DFT results

PBEsol on r²SCAN+rVV10 geometries run on free-standing (112) slab of tetragonal (P42/nmc) Hf0.5Zr0.5O2 with 12 cation layers, indexed with a = 3.6 Å, b = 3.6 Å, c = 5.2 Å, alternating Hf/Zr layers, no adsorbates (remark: not checked against measurements) finished: bulk energy of the parent phase with respect to monoclinic P21/c bulk = 106.6 meV per cation
HSE06 on r²SCAN+rVV10 geometries run on freestanding ZrO2 membrane with (001) faces and 6 cation layers, derived from the polar oIII polymorph (Pca2_1), polar axis c, with 2 × (OH⁻ added on the positive face and H⁺ added on the negative face) per 27 Å² cell, faces named by its polarization as cut (remark: not checked against measurements) finished: bulk energy of the parent phase with respect to monoclinic P21/c bulk = 62.7 meV per cation
LDA on r²SCAN+rVV10 geometries run on free-standing (001) slab of tetragonal (P42/nmc) HfO2 with 4 cation layers, indexing cell: 3.6 × 3.6 × 5.2 Å, adsorbates: none (remark: not checked against measurements) finished: bulk energy of the parent phase with respect to monoclinic P21/c bulk = 114.6 meV per cation